Boltzmann transport at a constant relaxation time (r2SCAN's bands fitted to HSE06's, with spin-orbit coupling) predicts that Rb₂Te₃ in No. 62 (temperature: 600, bands: hse06, doping: 19) has a S (p = 10¹⁹ cm⁻³, T = 600 K, constant τ) of 481 μV K⁻¹, a conductivity effective mass m*_c for 10¹⁹ cm⁻³ p-type doping at 600 K of 1.73 m_0, a N_v*K* for 10¹⁹ holes/cm³ at T = 600 K of 1.3, a p-type power factor maximised over carrier concentration at 600 K for a 10 fs scattering time of 16.5 μW/(cm K²), a maximum p-type power factor along the best axis at 600 K (τ = 10 fs) of 26.1 μW/(cm K²) and a thermoelectric power factor (PF) anisotropy ratio, best/worst axis, with hole doping optimised for the best axis (T = 600 K) of 9.1.
Boltzmann transport at a constant relaxation time (r2SCAN's bands fitted to HSE06's, with spin-orbit coupling) gives LaRhSe3 in Pnma (temperature: 600, bands: hse06, doping: 19) a S (p = 10¹⁹ cm⁻³, T = 600 K, constant τ) of 313 μV K⁻¹, a conductivity effective mass m*_c for 10¹⁹ cm⁻³ p-type doping at 600 K of 0.58 m_0, a N_v*K* for 10¹⁹ holes/cm³ at T = 600 K of 1.0, a p-type power factor maximised over carrier concentration at 600 K for a 10 fs scattering time of 10.0 μW/(cm K²), a maximum p-type power factor along the best axis at 600 K (τ = 10 fs) of 19.0 μW/(cm K²) and a thermoelectric power factor (PF) anisotropy ratio, best/worst axis, with hole doping optimised for the best axis (T = 600 K) of 5.1.
Boltzmann transport at a constant relaxation time (r2SCAN's bands fitted to HSE06's, without spin-orbit coupling) predicts that Pb₂SSb₂Te₄ in No. 164 (temperature: 600, bands: hse06, doping: 19) has a S (p = 10¹⁹ cm⁻³, T = 600 K, constant τ) of 181 μV K⁻¹, a conductivity effective mass m*_c for 10¹⁹ cm⁻³ p-type doping at 600 K of 0.22 m_0, a N_v*K* for 10¹⁹ holes/cm³ at T = 600 K of 0.8, a p-type power factor maximised over carrier concentration at 600 K for a 10 fs scattering time of 6.4 μW/(cm K²), a maximum p-type power factor along the best axis at 600 K (τ = 10 fs) of 19.1 μW/(cm K²) and a thermoelectric power factor (PF) anisotropy ratio, best/worst axis, with hole doping optimised for the best axis (T = 600 K) of 1.5.